Simulation summary

Formula, Case, Functional, Remark, Adiabatic electron affinity [eV]
gaseous AsCl(NiPr2), name: chloro(diisopropylamido)arsenic, ωB97M-V//ωB97X-D3(BJ), not checked against measurements, 1.50